Computed values

amorphous In-Ga-Zn oxide (In:Ga:Zn = 2:1:3), O atom (bonded to 3 In and 1 Zn; to 2 In and 2 Zn without the defect; 2.79 Å from the defect) at an O vacancy with one H 3.6 Å away (charge -1; as H on metal; the missing O was bonded to 1 In, 2 Ga and 1 Zn; the metals nearest to the vacant site are Ga at 1.3 Å, In at 1.7 Å, Zn at 2.7 Å, Ga at 3.1 Å and Zn at 3.3 Å) | DFT-r2SCAN (remark: not checked against measurements; a learned potential made the glass; metals trap two of the electrons, and in HSE06 such forms are almost never as stable as charge +1; without the cell's charged background, about 0.2 eV higher per unit of positive charge; with the core hole its sign may differ) | ΔE_B(O 1s, initial state) with respect to the pristine-film O average -0.25 eV | initial-state oxygen 1s core-electron binding energy minus that of the same atom without the defect 0.11 eV
amorphous phase of In-Ga-Zn-O with 1:3:6 cation stoichiometry, Zn atom (neighbours O at 1.85, 1.90 and 1.92 Å; nearest metal Zn at 3.07 Å; 2.31 Å from the defect) at an O vacancy (charge +2; the missing O was bonded to 1 Ga and 3 Zn; nearest metals Zn at 2.3 Å, Zn at 2.5 Å, Zn at 2.6 Å, Ga at 2.8 Å and Zn at 3.2 Å) | DFT-r2SCAN (remark: not checked against measurements; a learned potential made the glass; includes a lasting rearrangement of the glass; without the cell's charged background, about 0.2 eV higher per unit of positive charge; with the core hole its sign may differ) | ΔE_B(Zn 1s, initial state) with respect to the pristine-film Zn average 0.95 eV | initial-state zinc 1s core-electron binding energy minus that of the same atom without the defect 1.22 eV